First-principles data

1. AgInAl2As2S2 (space group P-4m2, #115): r²SCAN+rVV10 energy of formation -0.6 eV/atom
2. KSr2HfTi2ON5 (space group P4/nmm, #129): r²SCAN volume 15 Å³/atom
3. Ga4Sb3As (space group I-42m): derived from HSE06, and from the study of doping limits (r²SCAN+rVV10, against HSE06's band edges) span between the two doping limits 1.97 eV
4. Th3As5S (space group C2/m, #12): r²SCAN density 8.55 g/cm³, energy above competing phases -5 meV/atom, cohesive energy 5.34 eV/atom, states at Fermi level 0.21 per eV per atom
5. LiTlMg2Zn4S8 (space group P-42m, #111): derived from HSE06, and from the study of doping limits (r²SCAN+rVV10, against HSE06's band edges) span between the two doping limits 0.65 eV
6. LiZn3S3Cl (space group Pmn21): r²SCAN+rVV10 density 3.54 g/cm³, energy above competing phases 43 meV/atom, cohesive energy 3.36 eV/atom
7. Pd19Tl5 (space group P4/mmm, #123), (116)-oriented surface: r²SCAN adsorption energy of whole H2O in r2SCAN -0.42 eV
8. FeSn4 (space group P4/mmm), (100) surface: r²SCAN surface energy 0.6 J/m2
9. Mg4CdO5 (space group C2/m), (101) surface: r²SCAN surface energy 0.9 J/m2
10. HfZrAs (space group I4/mmm): r²SCAN bulk modulus 135 GPa
11. Mo8Ge8Si7As (space group I4mm, #107): r²SCAN density 7.81 g/cm³, cohesive energy 4.89 eV/atom, states at Fermi level 0.188 per eV per atom
12. Sn7Ge3O20 (space group P2/c, #13): r²SCAN energy of formation -1.8 eV/atom